DFT results

We ran r2SCAN on Fe5Pt [C2/m] (FM state) and found that its heat of formation is -0.15 eV atom⁻¹.
When Mn2Cd2SeTe3 [P3m1] is calculated with MACE-MPA-0 (machine-learned potential), the heat of formation is -0.36 eV atom⁻¹.
When Pb4Po3Te [Pm-3m] is calculated with optB88-vdW, the heat of formation is -0.32 eV atom⁻¹.
We ran PBEsol on Al2Mn2La2C [C2/m] and found that its heat of formation is -0.18 eV atom⁻¹.